First-principles data

| compound | symmetry | method | remark | result |
|---|---|---|---|---|
| Mg2Nb2O7 | C2/m, No. 12 | LDA | - | average volume per atom 13 A^3/atom |
| AuGaNi2 | Fm-3m, No. 225 | GAM | doubtful: the cell is unstable against strain in DFT | bulk modulus 138 GPa |
| Ba4Zn2SbAsBi2 | Cm | PBEsol | - | bulk modulus 28 GPa |
| LiBaAs | P4/nmm | r²SCAN | - | average volume per atom 26 A^3/atom |